Computed values

Crystal  Symmetry  Case  Method  Remark  Energy relative to the unstrained structure [meV per atom]  Mean biaxial stress (tension positive) [GPa]
PbNb2O6  R3  -0.5% biaxial strain in the (0001) plane  PET-OMAD-S (machine-learned potential)  doubtful  0.427  -1.055
ordered Sn0.5Si0.5C  #160  ε_biax = +1.6% in the (0001) plane  PBEsol  -  8.063  6.109